Simulation summary

1. 4H-carborundum, complex of a substitutional boron impurity at the silicon site and interstitial carbon (B_Si–C_i), 4H polytype, charge 0, spin 1/2, on the hexagonal site of Si, about Cs symmetry, nucleus: C with 1 B at 1.46 Å and 2 C at 1.52 Å, part of the defect and with the most spin: DD-PBE0 on HSE06 geometries isotropic ¹³C hyperfine coupling constant 74.1 MHz, anisotropic ¹³C HFC A_aniso (A∥ = A_iso + 2A_aniso) 59.0 MHz, atomic spin population (Voronoi partitioning) 0.569 electrons
2. cubic diamond (carbon), substitutional fluorine atom (FC), charge 0, spin 3/2, about C3v symmetry, nucleus: C with 3 C at 1.47 to 1.48 Å, with the most spin, mean of 3 alike: r2SCAN on HSE06 geometries (remark: a state with opposed spins is lower; not HSE06's ground state; in a test radical the isotropic part was over 25% off the all-electron value) isotropic ¹³C hyperfine coupling constant 71.0 MHz, anisotropic ¹³C HFC A_aniso (A∥ = A_iso + 2A_aniso) 28.6 MHz
3. α-quartz silicon dioxide (space group P3221), complex of a substitutional carbon impurity at the oxygen site and a substitutional carbon impurity at the silicon site (CO–CSi), charge +1, spin 1/2, about C1 symmetry, nucleus: C with 2 O at 1.28 Å and 1 C at 1.45 Å, part of the defect, 1.45 Å from the atom with the most spin: PBEsol on HSE06 geometries isotropic ¹³C hyperfine coupling constant -11.7 MHz, anisotropic ¹³C HFC A_aniso (A∥ = A_iso + 2A_aniso) 10.3 MHz, atomic spin population (Voronoi partitioning) 0.112 electrons
4. diamond cubic Si (space group Fd-3m), C on Si's site next to interstitial C, charge -1, spin 1/2, about C2v symmetry, nucleus: C with 1 C at 1.44 Å and 2 Si at 1.89 Å, part of the defect and with the most spin: r2SCAN on HSE06 geometries (remark: in a test radical the isotropic part was over 25% off the all-electron value) isotropic ¹³C hyperfine coupling constant 119 MHz, anisotropic ¹³C HFC A_aniso (A∥ = A_iso + 2A_aniso) 55.9 MHz
5. m-hafnium dioxide, complex of a substitutional carbon impurity at the oxygen site and a substitutional carbon impurity at the oxygen site (CO–CO), charge -1, spin 1/2, on the O site with 4 Hf at a mean 2.20 Å and the O site with 3 Hf at a mean 2.08 Å, about C1 symmetry, nucleus: C with 1 C at 1.47 Å and 3 Hf at 2.14 to 2.23 Å, part of the defect and with the most spin: PBEsol on HSE06 geometries isotropic ¹³C hyperfine coupling constant 14.5 MHz, anisotropic ¹³C HFC A_aniso (A∥ = A_iso + 2A_aniso) 28.1 MHz, atomic spin population (Voronoi partitioning) 0.352 electrons
6. beta-Si3N4 (space group P63/m), interstitial C, charge +3, spin 1/2, about Cs symmetry, nucleus: C with 3 N at 1.41 to 1.43 Å and 2 Si at 2.18 Å, part of the defect and with the most spin: r2SCAN on HSE06 geometries (remark: in a test radical the isotropic part was over 25% off the all-electron value) isotropic ¹³C hyperfine coupling constant 279 MHz, anisotropic ¹³C HFC A_aniso (A∥ = A_iso + 2A_aniso) 65.2 MHz
7. h-boron nitride (space group P63/mmc), substitutional carbon impurity at the nitrogen site (CN), at the measured lattice, charge 0, spin 1/2, about D3h symmetry, nucleus: C with 3 B at 1.51 Å, part of the defect and with the most spin: DD-PBE0 on HSE06 geometries isotropic ¹³C hyperfine coupling constant 28.7 MHz, anisotropic ¹³C HFC A_aniso (A∥ = A_iso + 2A_aniso) 55.1 MHz, atomic spin population (Voronoi partitioning) 0.618 electrons